First-principles data

Sn substituting for Sc in Sc2AlN3 (space group Immm) (1 in 10) was studied in DFT (LDA), where its calculated widest band gap in the vicinity of the Fermi level equals 0.728 eV and its calculated HOMO-LUMO energy gap ΔE_HL equals 0.000 eV.

Within mBJ, a neutral nitrogen monovacancy in germanium nitride (space group I-43d) (28-atom simulation cell) is found to have a net μ_spin per cell of 1 μB and a maximum local spin moment of 0.140 μB.

Lanthanum on the yttrium site in YB₂C₂ (space group P4/mbm) (1 out of 8) was studied in rev-vdW-DF2 (remark: doubtful: it includes the strain energy of another functional's geometry), where its energy of substitution equals 0.6 eV.

Within Stillinger-Weber (force field), Zn₆S₄TeSe (space group R3) is found to have an E_mix (ref. Zn₃S₂Se and Zn₃S₂Te, both R3) of 1.592 meV per atom.

The (010) surface of LiSbSe2 (space group P21/m) (14.4 Å film) was studied in revPBE+D3(BJ), where its valence band maximum below the vacuum level equals 4.8 eV.

The (11-20) surface of In2GaAlO6 (space group R-3) (7.9 Å film) was studied in DFT-PBEsol, where its E_surf equals 1.0 J/m2.

Within DFT-PBEsol, a neutral C vacancy in Hf4CN3 (space group Cmmm) (32-atom cell) is found to have an electronic DOS in a window of about ±0.4 eV centered on the Fermi energy of 0.291 states/eV per atom.

Within DFT-PBE, Hg substituting for Al (site 1 of 2) in Ga2AlSb3 (space group P3m1) (1 in 6) is found to have a lattice parameter a of 4.385 Å, a lattice parameter c of 21.81 Å, a ⟨d_NN⟩ (dopant site, 4-fold coordination) of 2.803 Å and a change in cell volume per atom of 0.711 %.

Within vdW-DF2, RuCo₃Ni₂ (space group P3m1) (remark: doubtful: it includes the strain energy of another functional's geometry) is found to have a ΔH_f of 0.2 eV/atom.

GeSi₆ (space group Cm) was studied in rSCAN, where its calculated widest band gap in the vicinity of the Fermi level equals 0.706 eV and its calculated HOMO-LUMO energy gap ΔE_HL equals 0.706 eV.

Ge₃Si₅ (space group Cm) was studied in DFT-PBE, where its hole effective mass m_h* harmonically averaged over directions equals 0.152 mₑ.

Ti2GaAl (space group Pmmm) was studied in RPBE, where its electronic DOS in a window of about ±0.2 eV centered on the Fermi energy equals 0.829 states/eV per atom.

Within DFT (LDA), selenium on the antimony site (site 2 of 2) in Ga₃AlAs₂Sb₂ (space group P3m1) (1 out of 8) (remark: doubtful) is found to have an electronic DOS in a window of about ±0.4 eV centered on the Fermi energy of 0.123 states/eV per atom.

The (11-20) surface of AlB2-type HfB2 (space group P6/mmm) (6.3 Å film) was studied in DFT-PBEsol, where its electronic DOS in a window of about ±0.2 eV centered on the Fermi energy equals 0.362 states/eV per atom.

Within DFT-PBE, PtP2SnSe6 (space group C2) is found to have a hole effective mass m_h* harmonically averaged over directions of 2.102 mₑ.

A (100)-oriented slab of SrZnPF (thickness: approx. 8 Å) was studied in PBE+D3(BJ), where its calculated lowest direct bandgap equals 1.303 eV.